- trigonal RuZrSb [P31m, #157]: DFT (r2SCAN) calculated Eg 0.00 eV